r²SCAN+rVV10 run on Bi3 S2 Se2 (C2/m) finished: average Bader volume of Bi = 24.8 Å³, average Bader volume of Se = 33.4 Å³, average Bader volume of S = 31.4 Å³
r2SCAN run on Sc3Co2Ru (P4/mmm) finished: average Bader volume of Sc = 10.5 Å³, average Bader volume of Co = 20.1 Å³, average Bader volume of Ru = 23.0 Å³
r²SCAN+U run on O4 Pu1 Yb1 (R3̄m) finished: average Bader volume of Yb = 11.9 Å³, average Bader volume of Pu = 13.9 Å³, average Bader volume of O = 12.1 Å³
r²SCAN+rVV10 run on C₂₀H₁₁NO₂ (C2/c) finished: average Bader volume of C = 9.9 Å³, average Bader volume of H = 5.9 Å³, average Bader volume of O = 18.8 Å³, average Bader volume of N = 11.0 Å³
r²SCAN+rVV10 run on Mo3 Se6 Te2 W1 (P3m1) finished: average Bader volume of W = 14.6 Å³, average Bader volume of Mo = 14.5 Å³, average Bader volume of Te = 28.0 Å³, average Bader volume of Se = 24.6 Å³
r2SCAN run on Au2 Ga1 Sr2 (C2/c) finished: average Bader volume of Sr = 20.3 Å³, average Bader volume of Au = 31.2 Å³, average Bader volume of Ga = 26.4 Å³
r2SCAN run on BaY4S6 (Cmcm) finished: average Bader volume of Ba = 25.5 Å³, average Bader volume of Y = 15.1 Å³, average Bader volume of S = 29.8 Å³
r2SCAN run on Cu3 Rh2 Zn3 (Pmmm) finished: average Bader volume of Rh = 16.4 Å³, average Bader volume of Cu = 11.7 Å³, average Bader volume of Zn = 11.2 Å³
r2SCAN run on Al1 Ni1 Ta1 (Imma) finished: average Bader volume of Ta = 16.4 Å³, average Bader volume of Ni = 16.6 Å³, average Bader volume of Al = 7.8 Å³
r²SCAN+rVV10 run on Ba1 Br12 Pb5 (C2/m) finished: average Bader volume of Ba = 28.1 Å³, average Bader volume of Pb = 25.7 Å³, average Bader volume of Br = 40.2 Å³
r²SCAN+rVV10 run on C₂₆H₃₄Br₂N₂ (P1̄) finished: average Bader volume of C = 9.2 Å³, average Bader volume of H = 6.8 Å³, average Bader volume of N = 12.1 Å³, average Bader volume of Br = 38.2 Å³
r²SCAN+rVV10 run on Sc(NO₃)₃·5H₂O (P1̄) finished: average Bader volume of Sc = 8.2 Å³, average Bader volume of N = 5.5 Å³, average Bader volume of H = 1.7 Å³, average Bader volume of O = 15.8 Å³
r2SCAN run on Pt4 Sn3 Sr2 Zn1 (P4̄m2) finished: average Bader volume of Sr = 19.0 Å³, average Bader volume of Pt = 27.2 Å³, average Bader volume of Zn = 15.6 Å³, average Bader volume of Sn = 20.8 Å³
r2SCAN run on Ba2Ag7Zn2 (C2/m) finished: average Bader volume of Ba = 28.9 Å³, average Bader volume of Ag = 24.1 Å³, average Bader volume of Zn = 18.7 Å³
r2SCAN run on Ba1 Na2 O4 Ti1 (I4̄2m) finished: average Bader volume of Na = 8.5 Å³, average Bader volume of Ba = 25.1 Å³, average Bader volume of Ti = 8.3 Å³, average Bader volume of O = 17.7 Å³
r2SCAN run on BaPr2MnS5 (I4/mcm) finished: average Bader volume of Ba = 26.7 Å³, average Bader volume of Pr = 19.2 Å³, average Bader volume of Mn = 12.9 Å³, average Bader volume of S = 28.2 Å³